Simulation summary

compound & symmetry & functional & average distance d_avg from Ru to the 5 nearest atoms [Å] \\
\hline
RuNiGeSi & Pm & DFT-PBE & 2.464 \\